Calculated properties

crystal, case, theory, remark, Hf 4f7/2 core-electron binding energy (CEBE) from the adsorbate-free substrate's vacuum level on a scale anchored to one measured line [eV]
"OH-terminated m-HfO2(-111) (terminal OH: 2.3 nm⁻², bridging OH: 2.3 nm⁻²)", "surface Hf atom (bonded to 6 O, and to O of the adsorbate; 1.6 Å below the adsorbate-free surface's top heavy atom) beside the adsorbed product of the step O-SiMe2(NMe2)* + H2O → O-SiMe2(OH)* + HNMe2 (earlier: SiMe2(NMe2)2 binds at O-H and loses NMe2 as HNMe2), surface coverage 0.76 nm⁻²", HSE06 ΔSCF on r2SCAN+rVV10 geometries, "its lab check passed, but had no case like this; its calibration, in a metal, may not carry over; the product may have lower forms; less sure for a transition metal in a compound", 21.57